formula  symmetry  method  DOS within ~0.2 eV of EF [states/eV per atom]  direction-averaged ωp [eV]  directionally averaged resistivity–mean free path product [10⁻¹⁶ Ω m²]
monoclinic Ti₂TaSi₃  P2/m  r²SCAN  0.614  6.085  8.188